Calculated properties

formula  space group  method  result
Ga$_7$Ir$_4$Ca$_3$  C2/m  r2SCAN  Fermi-level DOS projected onto Ca 3d orbitals (per eV per Ca atom) 0.25; Fermi-level DOS projected onto Ir 5d orbitals (per eV per Ir atom) 0.45; Fermi-level DOS projected onto Ga 4s orbitals (per eV per Ga atom) 0.044; Fermi-level DOS projected onto Ga 4p orbitals (per eV per Ga atom) 0.32
Sc$_2$LaS$_3$  P$\bar{3}$m1  r2SCAN  magnitude of the Sc quadrupole coupling constant 0.277 MHz; highest ν$_{NQR}$(Sc) 0.059 MHz